Calculated properties

We ran HSE on an O vacancy with 2 neighboring O replaced by 2 N, near the a-HfO2/a-In2O3 interface (6.5 Å deep in a-In2O3, measured from interface 1) (remark: one site in one model; shallow levels aren't counted; involves a charge at which two N have bonded as N2 or its anion; the defect moves or rebonds away from this site; includes a wider rearrangement of the stack) and found that its most stable charge state over the full EF range of the a-In2O3 bandgap is 6 e.